Computed values

When LaY₄Pd₁₄ (space group P1̄) is calculated with DFT-r2SCAN, the magnetic moment per atom is 0.0 μB/atom.
We ran r2SCAN+rVV10 on the (11-20) surface of B2AsP (space group P3m1) and found that its surface energy is 1.7 J m⁻².